Simulation summary

Q: What does PBEsol give for Ni2Rh2Al5Si3 in Fmm2?
A: The ΔEf is -0.59 eV/atom.

Task: estimate the PET-OMat-S (machine-learned potential) result for MgPdAu6 in I4/mmm.
Answer: ΔEf -0.27 eV/atom

Q: What does HSE06 give for MgZn3Hg2S6 in P1?
A: The ΔEf is -0.83 eV/atom.

Task: estimate the r²SCAN result for RuRhAl4 in Cmmm.
Answer: ΔEf -0.77 eV/atom

Q: What does PBEsol give for K2SrPbSi2O7 in P3?
A: The ΔEf is -2.33 eV/atom.

Task: estimate the HSE06+D3(BJ) result for Zr3S4Te2 in P3m1 (remark: doubtful: it includes the strain energy of another functional's geometry).
Answer: ΔEf -1.55 eV/atom

Q: What does r2SCAN+rVV10 give for HfTiSnS6 in P3m1?
A: The ΔEf is -1.33 eV/atom.

Q: What does rMS-RPBEl give for Ni5MgAs in P4/mmm?
A: The ΔEf is -0.15 eV/atom.

Q: What does LDA give for MgIn2Ga in I-4m2?
A: The ΔEf is -0.03 eV/atom.

Q: What does r2SCAN+D3(BJ) give for CIN in P4/nmm?
A: The ΔEf is 0.44 eV/atom.
As measured, CIN (R3m) has a formation enthalpy of 39.71 kcal/mol, or 0.574 eV/atom (298 K).

Q: What does r²SCAN give for Cd6STe5 in P3m1?
A: The ΔEf is -0.57 eV/atom.

Task: estimate the PBEsol result for La2Rh3Cd in R-3m.
Answer: ΔEf -0.55 eV/atom

Task: estimate the r2SCAN+D3(BJ) result for C18H10Cl2O2S2 in P21/c.
Answer: ΔEf -0.16 eV/atom

Q: What does LDA give for PdAu2Sn4 in R-3m (remark: doubtful: it includes the strain energy of another functional's geometry)?
A: The ΔEf is -0.20 eV/atom.

Q: What does r²SCAN give for Nb2PdSe4 in C2/m?
A: The ΔEf is -0.83 eV/atom.

Task: estimate the LDA result for SnGeSe2 in P21/c (remark: doubtful: it includes the strain energy of another functional's geometry).
Answer: ΔEf -0.31 eV/atom

Q: What does RPA@r2SCAN give for Al2HfVN4 in R3m (remark: doubtful: it includes the strain energy of another functional's geometry)?
A: The ΔEf is -1.34 eV/atom.

Q: What does MACE-MPA-0 (machine-learned potential) give for LuCuNiGe2 in I-4m2?
A: The ΔEf is -0.55 eV/atom.

Task: estimate the LDA result for AgNa2VSe4 in I-42m (remark: doubtful: it includes the strain energy of another functional's geometry).
Answer: ΔEf -0.56 eV/atom

Q: What does HSE06 give for Cs4Rb2SbP in P-6m2?
A: The ΔEf is -0.28 eV/atom.

Q: What does r²SCAN give for Co7Ag in Fmm2 (remark: doubtful: it includes the strain energy of another functional's geometry)?
A: The ΔEf is 0.21 eV/atom.

Q: What does HSE06 give for Cs2KSnOF5 in I4mm?
A: The ΔEf is -2.62 eV/atom.

Task: estimate the LDA result for Ru3Ir2Ni2 in R-3m (remark: doubtful: it includes the strain energy of another functional's geometry).
Answer: ΔEf 0.12 eV/atom

Q: What does PBEsol give for VC in Cmcm?
A: The ΔEf is -0.08 eV/atom.
As measured, VC (cubic, Fm-3m) has a formation enthalpy of -100.8 kJ/mol (298 K).

Q: What does r2SCAN+rVV10 give for Ti5Cu4Pt in P4/mmm?
A: The ΔEf is -0.25 eV/atom.

Task: estimate the PBEsol result for Au2CuZrTe4 in I-42m.
Answer: ΔEf -0.12 eV/atom

Task: estimate the SevenNet-l3i5 (machine-learned potential) result for MgAg6Al in P4/mmm.
Answer: ΔEf -0.11 eV/atom

Task: estimate the TPSS result for Ru9Ni in P-6m2 (remark: doubtful: it includes the strain energy of another functional's geometry).
Answer: ΔEf 0.03 eV/atom

Q: What does vdW-DF-cx give for Na4ZnAs2 in R-3m (remark: doubtful: it includes the strain energy of another functional's geometry)?
A: The ΔEf is -0.40 eV/atom.

Task: estimate the r²SCAN result for In3AsSb2 in P-3m1 (P3m1 configuration, 33% heteroatomic pairs) (remark: doubtful: a label or description may not fit the structure that was computed).
Answer: ΔEf -0.08 eV/atom

Task: estimate the PET-MAD-S 1.6+D3(BJ) (machine-learned potential) result for SbGaCl6 in C2.
Answer: ΔEf -1.18 eV/atom

Q: What does r²SCAN give for In7P3As3Sb in Imm2?
A: The ΔEf is -0.34 eV/atom.